Within PET-OMat-S (machine-learned potential), CoAg2Al5 [P-3m1] is found to have a K0 of 90 GPa. Within SevenNet-l3i5 (machine-learned potential), ordered Na0.5Li0.5S [P6_3/mmc, #194] is found to have a Voigt–Reuss–Hill shear modulus of 4.55 GPa, an aggregate Young's modulus Y (VRH) of 12.76 GPa, a c11 of 33.88 GPa, a c12 of 32.85 GPa, a c13 of 4.72 GPa and a c33 of 44.77 GPa.